First-principles data

Compound  Space group  Theory  Computed band gap [eV]
WNbSi  Pmmn  DFT (PBEsol)  0.0